We ran PBE on the Cu_Cd defect in α-CdSO4 (1/4 substitution) and found that its net spin moment of the cell is 1 μB and its largest spin moment on one atom is 0.617 μB.

When the B_C defect (site 4 of 4) in Si2C3 [I-4m2, #119] (3.33% B substitution) is calculated with PBE (remark: doubtful), the net spin moment of the cell is 0.450 μB and the largest spin moment on one atom is 0.060 μB.